PBE+D3(BJ) run on monoclinic Zr₂SnPtS₈ in C2/m (remark: doubtful) finished: electron band mass = 0.55 m_0